Calculations on CH₃C(CH₂)OH_ads on iridium (100) with RPBE//rev-vdW-DF2 (remark: the same calculation in rev-vdW-DF2 missed its lab check on binding energies) yield an adsorption Gibbs free energy ΔG_ads(T, p) at T = 200 °C and p = 10 Pa, harmonic approximation of 0.77 eV, an adsorption Gibbs free energy ΔG_ads(T, p) at T = 300 °C and p = 10 Pa, harmonic approximation of 1.06 eV and an adsorption Gibbs free energy ΔG_ads(T, p) at T = 400 °C and p = 10 Pa, harmonic approximation of 1.34 eV. Calculations on the aqueous cleavage of the Si-N bond of SiF3-N(SiH3)2 (a cluster model of silicon nitride) by OH⁻ (6 further explicit waters, etchant at 1 mol/L, associative path) with ωB97M-V/SMD//B3LYP-D4 (remark: this method missed its lab check; the change with temperature is unreliable; ωB97M-V's Si-N barriers are far below those from measured etch rates) yield a Gibbs free energy barrier at 80 °C (largest rise from the reactants or any preceding minimum) of 83.0 kJ/mol and a common logarithm of the transition-state theory (TST) rate per bond per second in 1 molar etchant at 80 °C of 0.6.